Calculated properties

SiO2 (C2); DFT (PBEsol); a 6.866 angstrom; b-axis lattice constant 7.669 angstrom; unit-cell edge length c 6.777 angstrom; ρ_calc 2.294 g/cm^3; average nearest-neighbor distance ⟨dNN⟩ 1.622 angstrom; lattice angle β of the conventional cell 102.8 °; vs experiment: SiO2 (amorphous, fused quartz): density 2200 kg/m³ (298 K)
PtAg (P-6m2), on the lattice of AgAl; DFT (PBEsol); ρ0λ within the basal plane 7.428 10⁻¹⁶ Ω m²; ρλ along the c-axis 23.39 10⁻¹⁶ Ω m²
Pb2WO5 (C2/m); DFT (PBE); volume per atom 18.9 Å3/atom
ZnAg (P4/mmm), started as Cmmm; WC; density of states within about 0.2 eV of the Fermi energy 0.242 states/eV per atom
ordered Mg0.5Cd0.25Hg0.25Te (Cm); DFT (PBE); calculated band gap 1.05 eV
MoSeS (C2/m); PBE+D3(BJ); a 25.50 angstrom; b-axis lattice constant 3.212 angstrom; unit-cell edge length c 5.551 angstrom; ρ_calc 6.168 g/cm^3; average nearest-neighbor distance ⟨dNN⟩ 2.439 angstrom; lattice angle β of the conventional cell 101.4 °
NbTaC (P3m1), +3% biaxial strain in the (11-20) plane; DFT-LDA; density of states at the Fermi level 0.250 states/eV per atom; E_strained − E_unstrained 37.05 meV per atom; average in-plane normal stress (+ tensile, − compressive) 14.20 GPa
TiOHCl (Pmm2), +0.8% biaxial strain in the (001) plane; DFT (PBEsol); maximum distance from H to its first-shell neighbors 0.995 angstrom; strain perpendicular to the (001) plane -0.520 %